Q: What does r²SCAN give for InLa<sub>3</sub> (I4/mmm)?
A: The density is 6.78 g/cm³, the cohesive energy is 3.91 eV/atom and the states at Fermi level is 1.289 per eV per atom.

Q: What does r²SCAN give for Ni<sub>4</sub>P<sub>2</sub>Ti (P4<sub>2</sub>/mnm)?
A: The density is 7.09 g/cm³, the energy above competing phases is 10 meV/atom, the cohesive energy is 5.02 eV/atom and the states at Fermi level is 0.73 per eV per atom.

Task: estimate the r2SCAN+rVV10 result for Cs6AuSbTe (P212121).
Answer: density 4.73 g/cm³, energy above competing phases 35 meV/atom and cohesive energy 2.25 eV/atom

Q: What does r2SCAN+D4 give for AgBiS2 (P63/mmc)?
A: The density is 6.98 g/cm³ and the energy above competing phases is 75 meV/atom.
As measured, AgBiS2 (matildite, P-3m1) has a density of 6.9 g/cm³.

Q: What does rev-vdW-DF2 give for Cl<sub>2</sub>Ge (Fdd2)?
A: The density is 2.93 g/cm³ and the energy above competing phases is 28 meV/atom.

Task: estimate the r²SCAN result for delafossite AlCuO<sub>2</sub> (R-3m).
Answer: density 5.14 g/cm³, energy above competing phases -29 meV/atom and cohesive energy 5.58 eV/atom
When it is measured, the density is 5.104 g/cm³ (rhombohedral, X-ray).

Task: estimate the GGA-PBE result for Lu<sub>7</sub>Ni<sub>3</sub> (P6<sub>3</sub>mc).
Answer: density 10.02 g/cm³, cohesive energy 4.63 eV/atom and states at Fermi level 1.48 per eV per atom

Q: What does r²SCAN give for Li3Ba2Mn3As5 (I-4m2)?
A: The density is 4.84 g/cm³, the cohesive energy is 3.41 eV/atom and the states at Fermi level is 0.225 per eV per atom.